formula  system  method  remark  isotropic ²⁹Si hyperfine coupling a [MHz]  axial ²⁹Si hyperfine coupling b (A∥ = a + 2b) [MHz]
Si-I  pair made of platinum on a lattice site and arsenic on a lattice site (Pt_Si–As_Si), charge -1, spin 1, about C3v symmetry, nucleus: Si with 1 Pt at 2.31 Å and 3 Si at 2.33 to 2.36 Å, 2.31 Å from the atom with the most spin, mean of 3 alike  hybrid DFT (HSE06)  the ground state is unsure; sensitive to the k-mesh; rough, as it's sensitive to the k-mesh; the isotropic part lacks core polarization  -63.3  -9.75